- tetragonal BaGe₂IrPt [I4̄m2, No. 119]: DFT-HSE06 calculated bandgap energy 0.00 eV
- tetragonal Ba₃Lu₂O₆ [I4/mmm, No. 139]: DFT-r2SCAN electron band mass 1.13 m0
- orthorhombic Al₃SnTa₂ [Fmmm, No. 69]: DFT-r2SCAN formation energy from the elements 0.02 eV/atom
- rhombohedral NaSSeY [R3m, No. 160]: DFT-PBEsol isotropic shear modulus μ (Hill approximation) 28.97 GPa, E_VRH 71.51 GPa, elastic stiffness c11 100.9 GPa, elastic stiffness c12 26.83 GPa, elastic stiffness c13 23.95 GPa